compound & space group & case & functional & remark & result \\
\hline
intermetallic BaZn2 & Imma & (110) face, film 8.4 angstroms in thickness & PBEsol & - & surface energy per unit area 0.7 J/m^2 \\
intermetallic NbMn & Pm-3m & - & r2SCAN & - & calculated energy gap 0.0 eV \\
In2S2Se & - & Se-site Sb in a sheet, x_Sb = 25% & r2SCAN & doubtful: the moment doesn't fit the electron count, so bands are partly filled on this k-mesh & M_tot per cell 0.778 μB; maximum local spin moment 0.273 μB \\
BeTl2GeTe4 & I-42m & (001) face, film 6.5 angstroms in thickness & HSE06 & - & electron affinity 4.2 eV \\
Ga3NAs2 & C2221 & Ga-site Ge (next to 2 N), on 1 of 12 sublattice sites & PBEsol & doubtful: it relaxed to a cell whose proportions differ from the given one's by over 8% & substitution energy E_sub 1.3 eV \\
Mg2CdZn2S5 & I-4m2 & (100) surface, 7.8 Å film & r2SCAN+D3(BJ)-ATM & - & electron affinity 3.5 eV \\
ThFe2Ge2 (thorium iron germanide) & I4/mmm & (101) face, film 3.8 angstroms in thickness & rVV10 & - & net spin moment 0.8 Bohr magnetons per atom \\
rutile VO2 & - & O-site Se, x_Se = 12.5% & HSE06 & - & density of states N(E) averaged over approximately EF ± 0.4 eV 0.010 states/eV per atom; M_tot per cell 4 μB; maximum local spin moment 1.129 μB \\
intermetallic BaIn3Bi & I4mm & - & PET-OMAD-S (machine-learned potential) & - & formation energy from the elements -0.3 eV/atom \\
intermetallic Mg4LaIr2 & P42/mnm & (100) face, film 8.4 angstroms in thickness & LDA & - & calculated energy gap 0.0 eV \\
Hf2SnN4 (hafnium tin nitride) & Cmcm & - & PBEsol & - & formation energy from the elements -1.0 eV/atom \\
intermetallic InBi & P63mc & (11-20) face, film 9.5 angstroms in thickness & r2SCAN & - & nearest-neighbor distance averaged over all atoms 2.901 Å; z_max − z_min of the slab's atomic positions 7.687 Å; minimum atomic pair distance r_min 2.888 Å \\
intermetallic Sr2Pt3AgAl4 & P-4m2 & Sr-site Ca, on 1 of 8 sublattice sites & r2SCAN & - & density of states N(E) averaged over approximately EF ± 0.4 eV 0.501 states/eV per atom \\
Bi2S3 (bismuth sulfide) & P-1 & Bi-site Ti (site 2 of 3), on 1 of 12 sublattice sites & PBEsol & doubtful: the moment doesn't fit the electron count, so bands are partly filled on this k-mesh & M_tot per cell 0.776 μB; maximum local spin moment 0.517 μB \\
intermetallic BaSrMg2Bi4 & I4mm & - & MACE-MPA-0 (machine-learned potential) & - & minimum optical phonon frequency ω_min at the Γ point (imaginary modes negative) -38.85 1/cm \\
Ga2Al5P4As3 & R3m & neutral Al vacancy (site 1 of 5), 42-atom cell, from the pure elements & MACE-MPA-0 (machine-learned potential) & - & formation enthalpy 4.1 eV \\
TaS5 (tantalum sulfide) & P21/m & sheet, 2-layer-thick film & HSE06+D3(BJ) & - & calculated energy gap 0.0 eV \\
GeGaSbSe & - & Ge-site Au in a sheet, on 1 of 9 sublattice sites & HSE12s & doubtful & M_tot per cell 1 μB \\
NaCaClBr2 & Cmcm & - & PBEsol & - & minimum optical phonon frequency ω_min at the Γ point (imaginary modes negative) 28.39 1/cm \\
W4Mo3CrC8 (tungsten molybdenum chromium carbide) & Amm2 & neutral vacant Mo site (site 3 of 3), 32 atoms/cell & MN15-L & - & density of states N(E) averaged over approximately EF ± 0.4 eV 0.284 states/eV per atom \\
CaPd2PAs & I4mm & - & PBEsol & - & K0 112 GPa \\
MgCd2S3 (magnesium cadmium sulfide) & P-3m1 & (10-10) face, film 13.1 angstroms in thickness & HSE06 & - & valence band maximum below the vacuum level 6.8 eV \\
RbK2Cl3 (rubidium potassium chloride) & Immm & (010) face, film 9.5 angstroms in thickness & PBEsol & - & calculated smallest valence-to-conduction band gap at the same k-point 4.929 eV \\
intermetallic HfGaAl & P4/nmm & (100) face, film 3.8 angstroms in thickness & HSE06 & - & calculated energy gap 0.0 eV \\
Zr2PdS4 & I41/amd & B substituting for S, 1 in 16 & r2SCANh & - & calculated energy gap between occupied and unoccupied states 0.000 eV; maximum local spin moment 0.138 μB \\
Cd3SeTe2 & Cc & - & LDA & - & calculated max. energy gap near EF 0.358 eV; calculated energy gap between occupied and unoccupied states 0.358 eV \\
BaAuSbSe3 & P21/m & (010) surface, 8.1 Å film & HSE06 & - & calculated smallest valence-to-conduction band gap at the same k-point 1.815 eV \\
intermetallic Au4CuGa2 & Pbam & (010) face, film 12.0 angstroms in thickness & SevenNet-l3i5 (machine-learned potential) & - & surface energy per unit area 0.7 J/m^2 \\
GaAl5P6 & P31m & Zn substituting for Al (site 1 of 2), 1 in 15 & r2SCAN & - & unit-cell parameter a 6.676 Å; cell length c 6.369 Å; doped-site bond distance d_avg, averaged over the 4 nearest neighbours 2.366 Å; relative variation of the volume per atom -0.185 % \\
Sn2BiTaO6 (tin bismuth tantalum oxide) & R3 & Sn-site Sb (site 2 of 2), on 1 of 8 sublattice sites & r2SCAN & doubtful: it includes the strain energy of another functional's geometry & substitution energy E_sub 2.0 eV \\
TaRuRhGe & I-4m2 & (100) surface, 6.0 Å film & HSE06 & - & work function φ 4.5 eV \\
intermetallic TiTa2NbCo8 & Pmm2 & neutral vacant Ta site (next to 12 Co, 2 Nb and 2 Ta), 24 atoms/cell & r2SCAN+rVV10 & - & density of states N(E) averaged over approximately EF ± 0.4 eV 1.136 states/eV per atom; spin polarisation near the Fermi level -15.24 %; M_tot per cell 20.2 μB; maximum local spin moment 1.585 μB \\